crystal & space group & case & method & result \\
\hline
Ti$_2$C & I4$_1$/amd, #141 & vanadium atom occupying a Ti lattice site, on 1 of 16 sublattice sites & r2SCAN & substitution energy 0.51 eV \\
Cu$_3$InO$_6$ & Cmmm, #65 & - & PBEsol & density of states within about 0.4 eV of the Fermi level 0.616 states/eV per atom; spin polarisation near the Fermi level 0.47 %; largest spin moment on one atom 0.202 μB \\
SnPb$_7$S$_2$Se$_4$Te$_2$ & I4/mmm, #139 & - & HSE06 & hole mass (harmonic mean over directions) 0.114 m_e \\
SrB$_2$PtO$_6$ & R-3, #148 & In atom occupying a B lattice site, on 1 of 8 sublattice sites & PBEsol & substitution energy 4.09 eV \\
KAlS2 & C2/c & - & r2SCAN & volume 26.7 Å³/atom \\
TaNi3 & Pm-3n & Ti substituting for Ta, 1 in 8 & HSE06 & density of states within about 0.4 eV of the Fermi level 0.555 states/eV per atom \\
ScGaAlN$_3$ & P6$_3$mc, #186 & P atom occupying a N lattice site (next to 3 Al and 1 Sc), on 1 of 18 sublattice sites & r2SCAN & calculated widest gap near the Fermi level 2.743 eV; calculated gap between filled and empty levels 2.743 eV \\
InAl3P3As & Cm & (010) surface, 6.0 Å film & r2SCAN+D3(BJ)-ATM & electron affinity 4.87 eV \\